Calculated properties

| compound | system | method | remark | result |
|---|---|---|---|---|
| TiSi₂(001) (Strukturbericht C54, clean surface) | Al atom (bonded to O and 2 C, and to Si and 2 Ti of the surface) of intact adsorbed AlMe2(OiPr), adsorbed at a surface density of 0.64 × 10¹⁴ per cm² | r2SCAN ΔSCF on r2SCAN+rVV10 geometries | not checked against measurements; the thin slab distorts; the surface is metastable, as it has a lower form; a bond of the surface opens | core-level Al 2p3/2 binding-energy shift (relative to Al bonded to O and 2 C in gaseous AlMe2(OiPr), after adding the adsorbate-free surface's work function) -1.94 eV; initial-state part of the Al 2p3/2 shift (relative to Al bonded to O and 2 C in gaseous AlMe2(OiPr), after adding the adsorbate-free surface's work function) 1.07 eV; final-state (screening) part of the Al 2p3/2 shift (relative to Al bonded to O and 2 C in gaseous AlMe2(OiPr), after adding the adsorbate-free surface's work function) -3.01 eV |
| bare α-Al2O3(0001) | surface Al atom (bonded to 3 O, and to I of the adsorbate; 0.4 Å above the adsorbate-free surface's top heavy atom; one of 3 alike) beside intact adsorbed HfI4, coverage 0.73 per nm² | HSE06 ΔSCF on r2SCAN+rVV10 geometries | its lab check passed, but had no case like this; at best metastable, as a reacted form is lower | binding energy offset of the aluminum 2p3/2 photoemission peak from the substrate's own peak 0.24 eV |
| clean NiAl(110) slab | surface Al atom (bonded to 6 Ni and 2 Al, and to F of the adsorbate; 0.2 Å above the adsorbate-free surface's top heavy atom) beside reacted CF3 (split into CF2 (on Ni) and F (on Al)), adsorbed at a surface density of 1.08 × 10¹⁴ per cm² | RPBE ΔSCF on r2SCAN+rVV10 geometries | its lab check passed, but had no case like this; other products may be lower | binding energy offset of the aluminum 2p3/2 photoemission peak from the substrate's own peak 0.36 eV |
| bare Co(0001) surface | Al atom (in AlCl; bonded to Cl, and to 3 Co of the surface) of reacted AlCl3 (split into AlCl (on Co) and 2 × Cl (on Co)), adsorbed at a surface density of 1.19 × 10¹⁴ per cm² | RPBE ΔSCF on r2SCAN+rVV10 geometries | not checked against measurements; other products may be lower | XPS chemical shift of Al 2p3/2 vs. Al bonded to 3 Cl in AlCl₃(g) (adsorbate-free surface work function added) -4.60 eV |
| bare Mo(110) surface | Al atom (in C4H10AlO; bonded to O and C, and to 2 Mo of the surface) of reacted AlMe2(OiPr) (split into C4H10AlO (on Mo) and CH3 (on Mo)), adsorbed at a surface density of 0.89 × 10¹⁴ per cm² | PBEsol ΔSCF on r2SCAN+rVV10 geometries | not checked against measurements; other products may be lower | core-level Al 2p3/2 binding-energy shift (relative to Al bonded to O and 2 C in gaseous AlMe2(OiPr), after adding the adsorbate-free surface's work function) -2.03 eV |
| bare Cu(111) surface | Al atom (bonded to 3 Br, and to 3 Cu of the surface) of intact adsorbed AlBr3, adsorbed at a surface density of 1.14 × 10¹⁴ per cm² | PBEsol ΔSCF on r2SCAN+rVV10 geometries | not checked against measurements | XPS chemical shift of Al 2p3/2 vs. Al bonded to 3 Br in AlBr₃(g) (adsorbate-free surface work function added) -3.28 eV |
| clean AlN(10-10) slab | surface Al atom (bonded to 3 N, and to N of the adsorbate; level with the adsorbate-free surface's top heavy atom) beside intact adsorbed pyridine, adsorbed at a surface density of 1.08 × 10¹⁴ per cm² | PBEsol ΔSCF on r2SCAN+rVV10 geometries | its lab check passed, but had no case like this | binding energy offset of the aluminum 2p3/2 photoemission peak from the substrate's own peak 0.39 eV |
| bare RuAl(110) | surface Al atom (bonded to 6 Ru and 4 Al, and to Cl and Mo of the adsorbate; 0.2 Å below the adsorbate-free surface's top heavy atom) beside intact adsorbed MoO2Cl2, coverage 1.00 per nm² | r2SCAN ΔSCF on r2SCAN+rVV10 geometries | its lab check passed, but had no case like this; partly dissociated, with a bond stretched by over 18%; at best metastable, as a reacted form is lower | binding energy offset of the aluminum 2p3/2 photoemission peak from the substrate's own peak 0.59 eV; Al 2p3/2 BE shift from the substrate line (initial-state part only) 0.72 eV; core-hole screening contribution to the Al 2p3/2 BE shift relative to the substrate signal -0.13 eV |
| amorphous HfO2 with 6.7 OH per nm² | Al atom (in C4H10Al; bonded to 2 C, and to 2 O of the surface) of the adsorbed product of the step O-H* + AlEt3 → O-AlEt2* + C2H6, coverage 0.84 per nm² | HSE06 ΔSCF on r2SCAN+rVV10 geometries | not checked against measurements; one small patch, and a learned potential made the glass; the product may have lower forms | XPS chemical shift of Al 2p3/2 relative to aluminum bonded to 3 C in gaseous triethylaluminum (TEA) -1.89 eV |
| bare amorphous InGaZnO₄ substrate | Al atom (in CH3Al; bonded to C, and to 2 O of the surface) of the adsorbed product of the step AlMe2* → AlMe* + Me* (earlier: AlMe3 monomer dissociates at its bond to Me), adsorbed at a surface density of 0.86 × 10¹⁴ per cm² | PBEsol ΔSCF on r2SCAN+rVV10 geometries | not checked against measurements; one small patch, and a learned potential made the glass; the product may have lower forms | aluminum 2p3/2 core-electron binding energy shift (ΔCEBE) from Al bonded to 3 C in an isolated Al(CH₃)₃ molecule 0.09 eV |
| silanol-terminated SiO₂ (α-cristobalite, (101) face) with 4.9 single ≡Si–OH sites per nm² | Al atom (in C3H9AlNO; bonded to O and N, and to 2 O of the surface) of the adsorbed product of the step O-AlMe(OiPr)* + NH3 → O-Al(NH2)(OiPr)* + CH4 (earlier: AlMe2(OiPr) monomer binds at O-H and loses Me as CH4), adsorbed at a surface density of 0.61 × 10¹⁴ per cm² | HSE06 ΔSCF on r2SCAN+rVV10 geometries | not checked against measurements; the product may have lower forms | Al 2p3/2 core-level binding energy shift ΔEB referenced to Al bonded to O and 2 C in the free Al(CH3)2(OiPr) molecule 0.50 eV |
| bare Ru(0001) surface | Al atom (in CH3Al; bonded to C, and to 3 Ru of the surface) of reacted AlMe3 (split into CH3Al (on Ru) and 2 × CH3 (on Ru)), adsorbed at a surface density of 0.99 × 10¹⁴ per cm² | RPBE ΔSCF on r2SCAN+rVV10 geometries | not checked against measurements; other products may be lower | core-level Al 2p3/2 binding-energy shift (relative to Al bonded to 3 C in gaseous AlMe3, after adding the adsorbate-free surface's work function) -2.17 eV |
| bare β-Si3N4(0001) | Al atom (bonded to 3 C, and to N of the surface) of intact adsorbed AlMe3, coverage 0.67 per nm² | PBEsol ΔSCF on r2SCAN+rVV10 geometries | not checked against measurements; the surface is metastable, as it has a lower form; at best metastable, as a reacted form is lower | aluminum 2p3/2 core-electron binding energy shift (ΔCEBE) from Al bonded to 3 C in an isolated Al(CH₃)₃ molecule 1.47 eV |
| Si(100)-(2×1):H with H–Si–Si–H dimers | Al atom (in C4H10AlO; bonded to O and C, and to Si of the surface) of the adsorbed product of the step Si-H* + AlMe2(OiPr) → Si-AlMe(OiPr)* + CH4, adsorbed at a surface density of 0.85 × 10¹⁴ per cm² | r2SCAN ΔSCF on r2SCAN+rVV10 geometries | not checked against measurements; the product may have lower forms | Al 2p3/2 core-level binding energy shift ΔEB referenced to Al bonded to O and 2 C in the free Al(CH3)2(OiPr) molecule -1.27 eV; initial-state part of the Al 2p3/2 shift (relative to Al bonded to O and 2 C in gaseous AlMe2(OiPr)) 0.82 eV; final-state (screening) part of the Al 2p3/2 shift (relative to Al bonded to O and 2 C in gaseous AlMe2(OiPr)) -2.09 eV |